Q: What does r²SCAN give for FeCo2Si6 in I4/mmm?
A: The metric chroma (C*) is 15, the CIELAB lightness is 64, the CIE a* is 14, the CIELAB yellow-blue coordinate b* is 6, the smallest eigenvalue of the plasma frequency tensor is 4.35 eV and the intermediate principal plasma energy normalized to the largest is 0.90.

Task: estimate the r²SCAN result for CaMgCoH6 in P4/nmm.
Answer: metric chroma (C*) 17, CIELAB lightness 44, CIE a* 4, CIELAB yellow-blue coordinate b* 16, smallest eigenvalue of the plasma frequency tensor 1.08 eV and intermediate principal plasma energy normalized to the largest 1

Q: What does r²SCAN give for Sc20Zr7N26 in R-3m?
A: The metric chroma (C*) is 32, the CIELAB lightness is 43, the CIE a* is 29, the CIELAB yellow-blue coordinate b* is -13, the smallest eigenvalue of the plasma frequency tensor is 2.61 eV and the intermediate principal plasma energy normalized to the largest is 1.